A silver-on-nickel substitution (Ag_Ni) in monoclinic PdNi (C2/m) (5.56% Ag substitution) was studied in PBEsol, where its electronic density of states near the Fermi level (within about 0.4 eV) equals 1.430 states/eV per atom, its spin polarization ratio near the Fermi energy equals -58.63 %, its total spin magnetic moment of the cell equals 18.06 Bohr magnetons and its largest local magnetic moment (spin contribution) equals 0.832 Bohr magnetons.

A phosphorus-on-germanium substitution (P_Ge) (site 3 of 3) in trigonal SnSi5C3Ge3 (P3m1) (1/9 substitution) was studied in PBE, where its electronic density of states near the Fermi level (within about 0.4 eV) equals 0.162 states/eV per atom.

Within LDA, RhAl3 (Pm-3m) is found to have an electronic density of states near the Fermi level (within about 0.4 eV) of 0.313 states/eV per atom.

Within PBEsol, a neutral tellurium vacancy (V_Te) (4-fold site) in monoclinic TiZnTe4 (P2/m) (24-atom supercell) is found to have an electronic density of states near the Fermi level (within about 0.4 eV) of 0.491 states/eV per atom.

Within rSCAN, Bi substituting for Mo in NbMoSe4 (P-6m2) (1 in 4) is found to have an electronic density of states near the Fermi level (within about 0.4 eV) of 0.587 states/eV per atom.

Se substituting for N in InAlNSb (R3m) (25% Se) was studied in PBEsol, where its electronic density of states near the Fermi level (within about 0.4 eV) equals 0.206 states/eV per atom.

An aluminum-on-silicon substitution (Al_Si) (next to 1 Co, 6 Ni and 6 Si) in rhombohedral CoNi3Si4 (R3) (25% Al substitution) was studied in PBE (remark: doubtful: the average over energy may be far from the value at the Fermi level itself, and can even change the other way), where its electronic density of states near the Fermi level (within about 0.4 eV) equals 0.339 states/eV per atom.

Within LDA, Mn substituting for Co in CoNiB (Ima2) (12.5% Mn) is found to have an electronic density of states near the Fermi level (within about 0.4 eV) of 1.013 states/eV per atom, a spin polarization ratio near the Fermi energy of -17.23 %, a total spin magnetic moment of the cell of 5.843 Bohr magnetons and a largest local magnetic moment (spin contribution) of 2.427 Bohr magnetons.

Within PBEsol, rhombohedral Li3Zr2Ir3B (R3m) (remark: doubtful) is found to have an electronic density of states near the Fermi level (within about 0.4 eV) of 0.485 states/eV per atom.

Ag substituting for Ni in CoNiSi4 (P4/mmm) (1 in 4) was studied in PBEsol, where its electronic density of states near the Fermi level (within about 0.4 eV) equals 0.201 states/eV per atom.

TiNbCN (R3m) was studied in r²SCAN, where its electronic density of states near the Fermi level (within about 0.4 eV) equals 0.331 states/eV per atom.

Within PBEsol, a neutral Pt vacancy in fluorite-type PtAl2 (Fm-3m) (48-atom cell) (remark: doubtful) is found to have an electronic density of states near the Fermi level (within about 0.4 eV) of 0.376 states/eV per atom.

Within PBEsol, a neutral aluminum vacancy (V_Al) (site 1 of 5) in monoclinic Ti3TaAl8 (Cm) (24-atom supercell) is found to have an electronic density of states near the Fermi level (within about 0.4 eV) of 0.519 states/eV per atom.

Within PBE, a manganese-on-ruthenium substitution (Mn_Ru) in cubic RuCoAl2 (Fm-3m) (1/8 substitution) is found to have an electronic density of states near the Fermi level (within about 0.4 eV) of 0.437 states/eV per atom, a spin polarization ratio near the Fermi energy of -14.50 %, a total spin magnetic moment of the cell of 3.303 Bohr magnetons and a largest local magnetic moment (spin contribution) of 2.736 Bohr magnetons.

Within r²SCAN, a scandium-on-hafnium substitution (Sc_Hf) in trigonal HfNbAlC (P-3m1) (25% Sc substitution) is found to have an electronic density of states near the Fermi level (within about 0.4 eV) of 0.371 states/eV per atom.

cubic ordered Si0.5Sn0.375Ge0.125 (P-43m) was studied in r²SCAN, where its electronic density of states near the Fermi level (within about 0.4 eV) equals 0.019 states/eV per atom.

Within PBE, an aluminum-on-silicon substitution (Al_Si) (site 5 of 5) in monoclinic ordered TiGe0.25Si1.75 (C2) (7.14% Al substitution) is found to have an electronic density of states near the Fermi level (within about 0.4 eV) of 0.406 states/eV per atom.

orthorhombic Mo3ReTe8 (Pmm2) was studied in optB88-vdW, where its electronic density of states near the Fermi level (within about 0.4 eV) equals 0.239 states/eV per atom.

A neutral As-on-Sb antisite (site 1 of 2) in Ga2AsSb (R3m) (32-atom cell) was studied in r²SCAN+D3(BJ)-ATM, where its electronic density of states near the Fermi level (within about 0.4 eV) equals 0.023 states/eV per atom.

monoclinic Hf2Zr4C3N3 (C2/m) was studied in PBE, where its electronic density of states near the Fermi level (within about 0.4 eV) equals 0.250 states/eV per atom.

Within LDA, a sheet of YCl (remark: doubtful) is found to have an electronic density of states near the Fermi level (within about 0.4 eV) of 1.066 states/eV per atom.

Within PBEsol, trigonal NbSi7C8 (P3m1) is found to have an electronic density of states near the Fermi level (within about 0.4 eV) of 0.125 states/eV per atom.

orthorhombic Ta2NbGe6 (C222) was studied in revPBE, where its electronic density of states near the Fermi level (within about 0.4 eV) equals 0.336 states/eV per atom.

Within LDA, θ-TaN is found to have an electronic density of states near the Fermi level (within about 0.4 eV) of 0.063 states/eV per atom.